First-principles data

r2SCAN gives a dilute Mn solute in ScZr3N in Pm-3m an E_sol(Mn) of -0.19 eV, a solution energy of Mn referenced to its chemical potential at saturation of 0.07 eV and a misfit volume of Mn of -5.7 Å³. r2SCAN gives Mn at infinite dilution in WMo in Fd-3m an E_sol(Mn) of 0.41 eV, a solution energy of Mn referenced to its chemical potential at saturation of 0.41 eV and a misfit volume of Mn of -1.9 Å³. r2SCAN gives Mn at infinite dilution in ScHf4N5 in R-3m an E_sol(Mn) of -0.11 eV, a solution energy of Mn referenced to its chemical potential at saturation of -0.11 eV and a misfit volume of Mn of -1.2 Å³. PBEsol predicts that Mn at infinite dilution in Hf6Al2N in Fm-3m has an E_sol(Mn) of 0.52 eV, a solution energy of Mn referenced to its chemical potential at saturation of 0.87 eV and a misfit volume of Mn of -1.9 Å³. r2SCAN predicts that Mn at infinite dilution in YHf3N4 in P63/mmc has an E_sol(Mn) of 0.37 eV, a solution energy of Mn referenced to its chemical potential at saturation of 0.37 eV and a misfit volume of Mn of -0.6 Å³. r2SCAN gives Mn at infinite dilution in Ti3GaC in Cmcm an E_sol(Mn) of 0.24 eV, a solution energy of Mn referenced to its chemical potential at saturation of 0.49 eV and a misfit volume of Mn of 0.1 Å³. r2SCAN predicts that a dilute Mn solute in YHf2N3 in P-3m1 has an E_sol(Mn) of 0.72 eV, a solution energy of Mn referenced to its chemical potential at saturation of 0.72 eV and a misfit volume of Mn of -0.5 Å³. r2SCAN predicts that Mn at infinite dilution in Ti5Si4 in P41212 has an E_sol(Mn) of -0.16 eV, a solution energy of Mn referenced to its chemical potential at saturation of 0.25 eV and a misfit volume of Mn of -4.7 Å³. r2SCAN predicts that Mn at infinite dilution in HfNbC in Pmn21 has an E_sol(Mn) of 1.31 eV, a solution energy of Mn referenced to its chemical potential at saturation of 1.38 eV and a misfit volume of Mn of -3.8 Å³.